Calculated properties

Calculations on Mo4GaSe4S4 in Cm (-1.5% uniaxial strain along [001]) with PBEsol yield a highest spin moment of any atom of 0.135 μ_B, an energy relative to the unstrained structure of 1.597 meV per atom and a uniaxial tensile stress (negative in compression) of -1.962 GPa.
With PBEsol, we obtain for ScBi2FeO6 (scandium bismuth iron oxide) in R3 (-2.4% biaxial strain in the (0001) plane) a highest spin moment of any atom of 3.934 μ_B, an energy relative to the unstrained structure of 14.49 meV per atom and a mean biaxial stress (tension positive) of -7.354 GPa.